TaIrRh (space group P63/mmc) / r2SCAN meta-GGA / electronic DOS in a window of about ±0.2 eV centered on the Fermi energy 0.661 states/eV per atom